With r²SCAN, we obtain for 1/3[2-1-10](01-10) slip in hexagonal TiSi2 (P6_222) (slip between atomic layers separated by 0.66 Å) (remark: not checked against measurements) a unstable stacking fault energy (also relaxed sideways) of 1893 mJ/m² and a fraction of the slip at the energy's maximum (also relaxed sideways) of 0.65.
With ωB97M-V//ωB97X-D3(BJ), we obtain for the gas-phase dissociation InMeBr⁺ → InBr⁺ + CH3 (remark: not checked against measurements) a dissociation energy at 0 K of 3.03 eV.
Calculations on an In atom (bonded to 6 O; 3.48 Å from the defect) at an O vacancy holding one H (charge -1; as H on metal; the missing O was bonded to 2 In and 1 Zn; nearest metals In at 1.8 Å, In at 1.8 Å, Zn at 2.0 Å, Ga at 3.0 Å and Ga at 3.4 Å) in amorphous InGaZnO4 (cooled at 3 K/ps) with r²SCAN (remark: not checked against measurements; a learned potential made the glass; metals trap two of the electrons, and in HSE06 such forms are almost never as stable as charge +1; without the cell's charged background, about 0.2 eV higher per unit of positive charge; with the core hole its sign may differ) yield an initial-state In 1s binding-energy shift (relative to its element's mean in the defect-free film) of -0.31 eV and an initial-state In 1s binding-energy shift (relative to the same atom without the defect) of 0.04 eV.
Calculations on an iridium-on-hafnium substitution in o-HfO2 (Pca2_1) with r2SCAN with HSE06 band edges (remark: the carriers may be the host's own; a charge may not be stable) yield a highest stable charge of 3 e.
With rev-vdW-DF2 on r2SCAN+rVV10 geometries, we obtain for the reaction Si-O + H2 → Si-H + H-O of one molecule with one Si-O bond in a-SiOCN containing 11 at.% H (Si40O40N18C10H14 cell) (at one 1.68 Å bond picked for a low transition state, with the attacked Si bonded to 2 O, 1 N and 1 C, and the leaving O to 2 Si at an angle of 153° to the bond) (remark: the same calculation in r2SCAN+rVV10 missed its lab check on reaction energies; the glass is a bond-switching model) a reaction energy (from the free gas and the empty glass, negative if favourable) of 0.69 eV.
With ωB97M-V//r2SCAN+rVV10, we obtain for the reaction [C4H10O2Si]H* + MoO2Cl2 → [C4H10O2Si]MoO2Cl* + HCl at a full inhibitor layer of butyltrihydroxysilane (bound by Si(nBu)(OH)3 + H* → SiC4H11O2* + H2O; 2.8 per nm²), less one molecule per cell, on amorphous SiO2 surface with an OH density of 4.1 nm⁻² (lateral cell area: 1.45 nm²) (remark: not checked against measurements; an unconfirmed saddle; one patch of a glass that a learned potential made; the slab has a lower form) a transition-state energy (relative to the separated reactants) of -0.23 eV and an activation barrier (from the adsorbed state) of 0.82 eV.
With r2SCAN ΔSCF, we obtain for an O atom (neighbours Ga at 1.81 Å (which has 4 O), In at 2.06 Å (6 O), In at 2.30 Å (6 O); 2.9 Å from the defect) at an O vacancy (charge 0; the missing O was bonded to 1 In and 2 Ga; nearest metals Ga at 1.6 Å, In at 2.2 Å, Ga at 3.1 Å, Ga at 3.7 Å and In at 3.8 Å) in amorphous In-Ga-O with In:Ga = 1:1 (remark: not checked against measurements; a learned potential made the glass) a core-level O 1s binding-energy shift (relative to its element's mean in the defect-free film) of 0.07 eV.
With transition-state theory on optB88-vdW//r2SCAN+rVV10, we obtain for the reaction O-H* + Mo(MeCp)(CO)2(NO) → O-Mo(CO)2(NO)* + MeCpH (Mo(MeCp)(CO)2(NO) = dicarbonyl(methylcyclopentadienyl)(nitrosyl)molybdenum) at a full inhibitor layer of bis(dimethylamino)dimethylsilane (bound by SiMe2(NMe2)2 + H* → SiC4H12N* + C2H7N; 1.8 per nm²), less one molecule per cell, on amorphous Al2O3 surface with an OH density of 7.2 nm⁻² (at a gas pressure of 10 Pa, in a 1.11 nm² simulation cell) (remark: not checked against measurements; one patch of a glass that a learned potential made; the slab has a lower form; with estimated vibrations) a log10 of the net rate per site in s⁻¹, ignoring competing reactions (150 °C) of -5.1, a log10 of the net rate per site in s⁻¹, ignoring competing reactions (250 °C) of -4.6 and a log10 of the net rate per site in s⁻¹, ignoring competing reactions (350 °C) of -4.2.
With r2SCAN+rVV10//rev-vdW-DF2, we obtain for the decomposition of surface-bound CH3CH2CHC to surface-bound CH2CH2CHC and hydrogen adatom on Ir(211) (remark: not checked against measurements) a reaction energy (each species adsorbed separately) of -0.54 eV.
With PBEsol, we obtain for P segregated to the coincidence interface between Ru(0001) and Si-terminated 3C-SiC(111) (solute coverage 1 atom per 0.76 nm², 4:3 coincidence cell, 30° rotation, SiC strained 1.4% and 1.4%) (remark: the same calculation in r2SCAN missed its lab check; an idealized interface, with no sites tried inside the SiC) a Rice-Wang change in the work of separation per solute atom (negative if embrittling) (solute on the Ru fracture surface) of -1.65 eV.
With harmonic transition-state theory on r2SCAN+rVV10//rev-vdW-DF2, we obtain for cyclo[C(CH3)CH2CH2CH2CH2CH]* → cyclo[C(CH3)CH2CH2CH2CHCH]* + H* on Mo(110) (remark: the same calculation in rev-vdW-DF2 missed its lab check on barriers) a log10 of the forward rate constant in s⁻¹ (200 °C) of 12.4, a log10 of the forward rate constant in s⁻¹ (300 °C) of 12.6, a log10 of the forward rate constant in s⁻¹ (400 °C) of 12.7, a log10 of the backward rate constant in s⁻¹ (300 °C, per site at unit coverages) of 6.0 and a log10 of the reaction probability per collision from the gas (300 °C) of 0.0.
With ωB97M-V//ωB97X-D3(BJ), we obtain for gaseous FeF(CO)⁺ (cation of: carbonylfluoroiron) a ground-state spin multiplicity of 5.